DFT results

According to r²SCAN+rVV10, the reaction Ge-S + H2O → Ge-OH + H-S of one molecule with one Ge-S bond in non-crystalline GeS2 (TS for attack on Ge with 3 S ligands, at one bond of length 2.15 Å selected for a low transition state, leaving S attached to 2 Ge at 105° relative to the bond) (remark: a learned potential made the glass; the attacked bond doesn't fully break) has a partial charge of the attacked germanium from Bader analysis of 1.60 e, a Bader charge of the leaving sulfur of -0.60 e, a net atomic charge of the molecule's O from Bader analysis of -1.22 e and a transferred-H Bader charge of 0.40 e. According to r²SCAN+rVV10, the reaction Ge-O + H2O → Ge-OH + H-O of one molecule with one Ge-O bond in amorphous GeO2 (at one 1.77 Å bond picked for a low transition state and for a low product, with the attacked Ge bonded to 4 O, and the leaving O to 2 Ge at an angle of 114° to the bond, with the molecule beside it, before it reacts) (remark: a learned potential made the glass) has a partial charge of the attacked germanium from Bader analysis of 2.56 e, a Bader charge of the leaving oxygen of -1.21 e, a net atomic charge of the molecule's O from Bader analysis of -1.30 e and a transferred-H Bader charge of 0.67 e.